Calculated properties

diamond-cubic Ge (Fd3̄m, cubic), F interstitial paired with substitutional S, at the measured lattice, charge +1, C3v symmetry / r²SCAN (remark: the cell may be too small) / F–Ge bond length at the defect (64-site supercell, single k-point) 1.895 Å / mean S–Ge distance over 3 neighbors of the defect S atom in a 64-site cell with one k-point 2.454 Å / net μ_spin 0 μB
amorphous Ga2O3, O atom (neighbours Ga at 1.85 Å (which has 4 O), Ga at 1.85 Å (4 O), Ga at 1.92 Å (3 O); 3.68 Å from the defect) at an O vacancy holding one H (charge 0; as H on metal; the missing O was bonded to 3 Ga; nearest metals Ga at 1.8 Å, Ga at 2.3 Å, Ga at 2.8 Å, Ga at 3.1 Å and Ga at 3.6 Å) / HSE06 on r2SCAN geometries (remark: not checked against measurements; a learned potential made the glass; this form is never the stable one in HSE06) / A_iso(¹⁷O) -177 MHz / smallest-magnitude principal component of the oxygen-17 hyperfine interaction -167 MHz / principal value of A(¹⁷O) with the second-largest magnitude -168 MHz / largest-magnitude ¹⁷O A-tensor principal component -198 MHz
reaction Zr(CH3)2Cp2* → Zr(CH2)(CH3)Cp2* + H* on Si-terminated ZrSi2(021) (axes c < a < b) / optB88-vdW//rev-vdW-DF2 (remark: the same calculation in rev-vdW-DF2 missed its lab check) / activation energy from the adsorbed reactant 0.63 eV / apparent activation energy relative to the gas-phase reactant -0.65 eV
TiSi2 (Fddd), randomly placed Ag atoms on Ti sites, 2.9 per 100 lattice sites, or 9% of the Ti sites / GGA-PBEsol / ρ 4.34 g/cm^3 / volume change relative to the perfect crystal with the same number of lattice sites (uncertainty at least 0.5 percentage points) 1.0 %
scission of surface-bound Al(C₂H₅)₂Cl into surface-bound Al(C₂H₅)Cl and C₂H₅ on the Al/Ru termination of RuAl(110) / harmonic transition-state theory on rev-vdW-DF2 (remark: this method missed its lab check on barriers) / log10 of the rate constant of the forward reaction in s⁻¹ at 200 °C 11.2 / log10 of the rate constant of the forward reaction in s⁻¹ at 300 °C 11.6 / log10 of the rate constant of the forward reaction in s⁻¹ at 400 °C 11.8 / log10 kb (s⁻¹ per site, unit coverages) at 300 °C 9.4 / base-10 logarithm of the reactive sticking coefficient at 300 °C 0.0
a-In–Ga–Zn–O with cation ratio In:Ga:Zn = 1:1:4, O atom (bonded to 1 Ga and 2 Zn; 2.89 Å from the defect) (the lower in shift of 2 such) at interstitial H (charge -1; as H on metal; nearest metals Zn at 1.6 Å, Ga at 2.2 Å, Ga at 2.6 Å, Ga at 3.0 Å and Zn at 3.1 Å) / r²SCAN (remark: not checked against measurements; a learned potential made the glass; usually not the lowest form at this charge; includes a lasting rearrangement of the glass; without the cell's charged background, about 0.2 eV higher per unit of positive charge; with the core hole its sign may differ) / initial-state O 1s core-level shift (CLS) from the mean O binding energy in the defect-free film -0.69 eV / ΔEB(O 1s, initial state) with respect to the same site in the defect-free cell -0.20 eV
clean InAs (111)B substrate with the (2×2) surface structure, reaction Sb(CH3)3(g) → Sb(CH3)2* + CH3* (dissociative adsorption) at two atoms of one trimer (bare As and bare As), 1.92 nm² cell / r2SCAN+rVV10 (remark: other bonds change too) / change in zero-point energy from the separated reactants to the product 0.04 eV
Co at the Σ9 (114)[1-10] symmetric tilt grain boundary in fcc Ir, one solute atom per 1.25 nm² / r²SCAN (remark: only its sign was checked against measurements; the parted cell's thin grains changed as it relaxed) / Rice-Wang change in cleavage work per impurity atom (negative when embrittling), impurity at its minimum-energy site on either cleaved surface -0.36 eV / work of separation with solute minus that without, per area (solute at the most stable site of either fracture surface) -0.05 J m⁻²
the reaction Al(acac)(CH3)2* → Al(acac)(CH3)* + CH3* on Ni(111), acac: acetylacetonate / rev-vdW-DF2 (remark: this method puts whole depositions too far uphill; a pose with a barely broken bond is lower) / ΔrE for separately adsorbed species -0.71 eV
gas-phase oxidative addition IrCp + CH3OH → IrH(CH3O)Cp / PBE0-D3(BJ)//ωB97X-D3(BJ) (remark: the same calculation in ωB97M-V missed its lab check on transition metals' reaction enthalpies; strong spin-orbit coupling is left out) / ΔH of reaction at 298 K -271.5 kJ/mol
cubic CdTe (F4̄3m, cubic), in shear on (001) along [100], other stresses relaxed / HSE06 on r2SCAN geometries (remark: on a coarse k-mesh that may miss the band edges) / Eg at σ_max(r2SCAN) 0.34 eV
W substituting for Si at the coincidence interface of C54 TiSi2(001) with Ru(0001), one solute atom per 0.79 nm², matched at 1:3 surface cells, rotated by 29.9°, Ru strained by 2% and 1.4%, with a the shortest axis and c the longest / r²SCAN (remark: this method missed its lab check; an idealized interface, with no sites tried inside the Ru; the conductor would break within itself first) / Rice-Wang change in work of separation per solute atom, solute on the TiSi₂ fracture surface (negative if embrittling) -0.81 eV / segregation-induced change in W_sep per unit area (solute staying on the TiSi₂ fracture surface) -0.17 J m⁻²
amorphous In-Ga-Zn oxide (In:Ga:Zn = 2:3:1), Ga atom (bonded to 4 O; 3.55 Å from the defect) at an O vacancy holding one H (charge +1; as H on metal; the missing O was bonded to 2 In and 2 Ga; nearest metals Ga at 1.9 Å, In at 2.3 Å, Ga at 2.5 Å, In at 2.8 Å and Ga at 3.6 Å) / r²SCAN (remark: such values missed their lab check; a learned potential made the glass) / C_Q (e²qQ/h) of ⁷¹Ga -17.5 MHz / EFG asymmetry parameter η 0.69
hexagonal AlN (P6₃mc, hexagonal), Cr replacing Al at an edge-type threading dislocation with an a-type Burgers vector, Burgers vector 1/3⟨11-20⟩, line along [0001], glide plane (1-100), core structure: 4 ring, one defect per 10.0 Å of line / HSE06 on r2SCAN geometries (remark: not checked against measurements) / charge transition level ε(0/-1) in the bulk, relative to the VBM 3.58 eV / charge transition level ε(-1/-2) in the bulk, relative to the VBM 5.11 eV
perovskite BaTiO₃ with 1 Sc and 1 Nb both substituting for Ti per 8 formula units, lowest arrangement found, stress-free, space group Cm, pseudocubic axes a ≤ b ≤ c / PBEsol on r2SCAN+rVV10 geometries (remark: not checked against measurements) / average oxygen Born charge along a -3.02 e / avg. O Born effective charge (BEC, bb component) -3.02 e / mean oxygen Born dynamical charge along c -2.86 e
gaseous Ga(allyl)2, name: bis(allyl)gallium / G0W0@ωB97X-D3(BJ)//ωB97X-D3(BJ) (remark: not checked against measurements) / negative of the energy of occupied level 19 relative to vacuum, counted from the highest, degenerate levels grouped 25.4 eV / negative of the energy of occupied level 20 relative to vacuum, counted from the highest, degenerate levels grouped 25.5 eV
amorphous indium gallium oxide with an atomic In:Ga ratio of 2:1, Ga atom (bonded to 4 O; to 5 O without the defect; 3.39 Å from the defect) at an O vacancy holding one H (charge -1; as H on metal; the missing O was bonded to 1 In and 2 Ga; nearest metals In at 1.5 Å, Ga at 2.1 Å, Ga at 2.1 Å, In at 3.2 Å and Ga at 3.4 Å) / r²SCAN (remark: such values missed their lab check; a learned potential made the glass; the structure isn't a minimum in HSE06; it may ionize in a larger cell; metals trap two of the electrons, and in HSE06 such forms are almost never as stable as charge +1) / C_Q (e²qQ/h) of ⁷¹Ga -17.6 MHz / EFG asymmetry parameter η 0.89
Re substituted at the Ni position in non-crystalline Ni₅₅W₄₅, mean over sites / PBEsol on r2SCAN geometries (remark: not checked against measurements; a learned potential made the glass) / E_sub (vs. bulk Re and bulk Ni) 0.38 eV
Co on Co(0001) by thermal ALD, CoCp2 pulse then O₂ pulse, doses: 10 Pa for 2 s then 100 Pa for 10 s, with 5 s purges / a mean-field microkinetic model on r2SCAN+rVV10//rev-vdW-DF2 (worse than guessing on published processes) (remark: this model missed its lab check; the growth of metal is probably false, as such processes give oxides; the model has no sink for the precursor's carbon, so any that stays limits growth; no sign that the precursor is stable) / upper bound of the ALD temperature window, 50–400 °C scan 400 °C
Al₂O₃/In₀.₅Ga₀.₅As(110) stack, Al atom (bonded to 1 F at 1.79 Å, 3 O at 1.83 to 1.90 Å and 1 As at 2.51 Å; bonded to the added F; 1.6 Å into the amorphous Al2O3 from the interface) at an As dangling bond (backed by two Ga and one In) with added F (charge -2; 0.7 Å into the amorphous Al2O3 from the interface) in a stack / r2SCAN ΔSCF on HSE06 geometries (remark: atoms' shifts narrowly missed their lab check; one small model of the interface; the alloy is an ordered stand-in; the passivant doesn't stay bonded at the defect; the defect has rebonded away from its first site; the frozen core made Al's shifts 12% off in test molecules) / ΔBE(Al 2p) vs. the interior mean of defect-free amorphous Al₂O₃ -1.44 eV
Sc(N(CH3)2)3 adsorbed on Al/Sc-terminated Al3Sc(111) precovered with 15.3 Al per nm², 2.03 nm² cell / r2SCAN+rVV10//rev-vdW-DF2 (remark: the same calculation in rev-vdW-DF2 missed its lab check on clean surfaces; the surface itself rearranges; an adsorbed state may be short-lived) / adsorption energy ΔE_ads (exothermic negative) -4.56 eV / change in E_ads with respect to the pristine surface (positive = less strongly bound) -1.63 eV
clean NiSi(010) surface (indexed in Pnma with b as the shortest axis), Si atom (bonded to 2 Cl, and to 2 Si of the surface) of intact adsorbed SiCl2, coverage 0.89 per nm² / r2SCAN+rVV10 (remark: the thin slab distorts; the surface is metastable, as it has a lower form; at best metastable, as a reacted form is lower) / d_min(Si–Cl) 2.06 Å / largest bond length d(Si–Cl) 2.15 Å / shortest bond length Si-Si (to the surface) 2.32 Å / longest bond length Si-Si (to the surface) 2.38 Å / height above the topmost non-hydrogen atom of the adsorbate-free surface 1.7 Å
polar orthorhombic (Pca21) ZrO2 with Gd on 12.5% of the cation sites and compensating vacancies on 3.12% of the O sites, (111) film at +2% biaxial strain, one quasi-random Zr28Gd4O62 cell, uniform polarization reversal through the tetragonal structure / r2SCAN+rVV10 (remark: not checked against measurements; the polar phase is strongly distorted; a more distorted form of the stress-free polar phase is lower; the tetragonal structure is distorted; the reversed state isn't stable) / barrier toward the tetragonal phase 1.5 meV per formula unit
hexagonal La2O3 (P-3m1), Fe on La's site, charge +3, spin 2, about C1 symmetry, nucleus: Fe with 4 O at 1.70 to 1.73 Å, part of the defect and with the most spin / PBEsol on HSE06 geometries (remark: transition-metal guests' couplings missed their lab check; this charge is never the stable one; a lower, rearranged state exists; not a gapped ground state in this method; the orbital term is left out, and may be large) / isotropic ⁵⁷Fe hyperfine coupling constant A_iso -9.07 MHz / ⁵⁷Fe dipolar hyperfine parameter A_dip (A∥ = A_iso + 2A_dip) -1.69 MHz